Simulation summary

formula	symmetry	case	theory	remark	result
trigonal SrYAu₂Zn₂	P3̄m1, no. 164	(112̄0) facet, 9.1 Å thick film	r²SCAN+SOC	-	surface energy per unit area 1.1 J m-2
famatinite-type In₃GaAs₄	-	neutral indium-on-gallium antisite defect, supercell size: 32 atoms, reference: pure elements	HSE	doubtful: it includes the strain energy of another functional's geometry	energy of formation 0.2 eV
triclinic Pd₅Se	P1̄, no. 2	-	r²SCAN	-	atomic volume 15 Å^3/atom
monoclinic Bi₃AsSe₂	C2/c, no. 15	(010) facet, 13.8 Å thick film	r²SCAN	-	near-Fermi-level density of states (DOS, window half-width ≈ 0.2 eV) 0.427 states/eV per atom
orthorhombic Cu₁₀Hg₄AlGa	Cmmm, no. 65	-	HSE	-	E_form 0.0 eV/atom
orthorhombic Sb₂SeTe₂	Pnma, no. 62	neutral antimony-on-selenium antisite defect, supercell size: 40 atoms, reference: pure elements	HSE	doubtful: it includes the strain energy of another functional's geometry	energy of formation 1.6 eV
GdNiAl	P-62m	-	SevenNet-0 (machine-learned potential)	-	atomic volume 19 Å^3/atom
orthorhombic Ba₂CuO₃	Immm, no. 71	bismuth atom occupying a copper lattice site, 11.1% Bi substitution	HSE	doubtful: the cells may differ in a second way, such as a distortion that only some of them made, so their differences needn't come from the stated change	near-Fermi-level density of states (DOS, window half-width ≈ 0.4 eV) 0.116 states/eV per atom